Calculated properties

| Formula | Space group | Theory | Formation energy from the elements [eV atom⁻¹] |
|---|---|---|---|
| Cl3 La3 O7 Si2 | No. 4 | r2SCAN | -3.32 |